First-principles data

the reaction HCOOH* → CHOH* + O* on Ir(211) precovered with 1.8 CH2CHCH2 per nm² (1.09 nm² cell) was studied in harmonic transition-state theory on r²SCAN+rVV10//rev-vdW-DF2 (remark: the same calculation in rev-vdW-DF2 missed its lab check on clean surfaces' barriers; any barrier to entering the layer is left out), where its log10 of the unblocked reaction probability per gas-surface encounter at 300 °C (no blocking by the layer) equals -0.4.

the elementary step CH3OH(ad) → CH3O(ad) + H(ad) on acac-modified Mo(321) (ligand density 1.8 nm⁻²) (1.67 nm² cell, acac: acetylacetonate) was studied in harmonic transition-state theory on r²SCAN+rVV10//rev-vdW-DF2 (remark: the same calculation in rev-vdW-DF2 missed its lab check on clean surfaces' barriers; the layer has a lower arrangement that the search missed; any barrier to entering the layer is left out), where its log10 of the unblocked reaction probability per gas-surface encounter at 300 °C (no blocking by the layer) equals 0.0.

the reaction HI* → H* + I* on Rh(111) precovered with 2.5 Me-amd per nm² (1.57 nm² cell, Me-amd: N,N'-dimethylacetamidinate) was studied in harmonic transition-state theory on r²SCAN+rVV10//rev-vdW-DF2 (remark: the same calculation in rev-vdW-DF2 missed its lab check on clean surfaces' barriers; any barrier to entering the layer is left out; the saddle is mainly another motion than the bond's breaking; the slab's lower magnetic state isn't used), where its log10 of the unblocked reaction probability per gas-surface encounter at 300 °C (no blocking by the layer) equals 0.0.

the reaction SiH3Cl* → SiH3* + Cl* on Si-terminated tetragonal MoSi2(112) precovered with 16.9 F per nm² (1.24 nm² cell) was studied in harmonic transition-state theory on r²SCAN+rVV10//rev-vdW-DF2 (remark: the same calculation in rev-vdW-DF2 missed its lab check on clean surfaces' barriers; the layer has a lower arrangement that the search missed; the surface itself rearranges; may include a further rebuilding of the surface), where its log10 of the unblocked reaction probability per gas-surface encounter at 300 °C (no blocking by the layer) equals -25.5.

the reaction Ru(CH2CHCHCH2)(PhEt)* → Ru(CH2CHCHCH2)* + PhEt* on Ru(10-15) precovered with 5.9 NH per nm² (1.69 nm² cell, PhEt: ethylbenzene) was studied in harmonic transition-state theory on rev-vdW-DF2 (remark: this method missed its lab check on clean surfaces' barriers; the barrier may be far too high, as the path may not begin at the reactant's lowest pose; the layer rearranges into a higher form than its reference, and a lower one may exist; the search may have missed a lower arrangement of the layer; may be too fast, as any rise to the separated fragments isn't counted), where its log10 of the unblocked reaction probability per gas-surface encounter at 300 °C (no blocking by the layer) equals 0.0.